DFT results

ScAl [#221], free-standing (100) slab, 1.18 nm thick,, 7-layer slab, Al-terminated on both sides / RPBE on rescaled r2SCAN geometries (remark: not checked against measurements) / excess energy over the bulk crystal (0 K, surplus atoms referred to Al metal): 0.214 eV/atom / excess energy per nominal surface area (0 K, surplus atoms referred to Al metal): 1.03 J/m²